Calculated properties

formula	space group	theory	remark	formation energy [eV/atom]
SrZn₂Cl₂F₄	Cm, #8	AM05	doubtful: it includes the strain energy of another functional's geometry	-2.43
LiMgHgP (lithium magnesium mercury phosphide)	F4̄3m, #216	r2SCAN+D3(BJ)	doubtful: it includes the strain energy of another functional's geometry	-0.37
Cr3Si-type Nb₃Pt	-	LAK	doubtful: it includes the strain energy of another functional's geometry	-0.47
Mn-Pt compound Mn₂Pt₃	I4/mmm, #139	HSE06 hybrid DFT	not the ground state	-0.66
Ti-W-Ni-Zn compound TiWNi₂Zn₂	P3̄m1, #164	MS0	-	-0.14
Ta-W compound Ta₄W₅	P3̄m1, #164	rSCAN	doubtful: it includes the strain energy of another functional's geometry	-0.11
Be₂SnZn₂Te₅ (beryllium tin zinc telluride)	Imm2, #44	optB88-vdW	-	-0.32
Y₂Si₃N₆	C2/m, #12	vdW-DF-C09	-	-1.45